{"compound": "InGaZnO4 (amorphous, low density, 5.53 g/cm³)", "system": "O atom (bonded to 2 In, 1 Ga and 1 Zn; 3.04 Å from the defect) at an O vacancy holding one H (charge -1; as H on metal; the missing O was bonded to 1 In, 1 Ga and 2 Zn; nearest metals Zn at 1.9 Å, Ga at 1.9 Å, In at 2.3 Å, Zn at 2.4 Å and Ga at 3.5 Å)", "method": "r2SCAN", "remark": "such values missed their lab check; a learned potential made the glass; it may ionize in a larger cell; metals trap two of the electrons, and in HSE06 such forms are almost never as stable as charge +1", "C_Q (e²qQ/h) of ¹⁷O [MHz]": -3.76, "EFG asymmetry parameter η": 0.39}